With MACE-MPA-0 (machine-learned potential), we obtain for RuPtNiAl3 (P4mm) an arithmetic mean of the Voigt and Reuss shear moduli of 76.40 GPa, a Young's modulus E in the Hill approximation of 202.0 GPa, a stiffness matrix element C11 of 260.5 GPa, a stiffness matrix element C12 of 149.5 GPa, a stiffness matrix element C13 of 154.3 GPa and a stiffness matrix element C33 of 264.4 GPa.
With SevenNet-l3i5 (machine-learned potential), we obtain for ordered Mg0.2Cd0.6Zn0.2Te (Cm) an arithmetic mean of the Voigt and Reuss shear moduli of 12.99 GPa, a Young's modulus E in the Hill approximation of 34.79 GPa, a ν_VRH of 0.339, a longitudinal wave speed cL in a polycrystal of 3.232 km s⁻¹, a polycrystalline transverse sound velocity of 1.594 km s⁻¹ and an elastic Debye temperature θD of 163.5 K.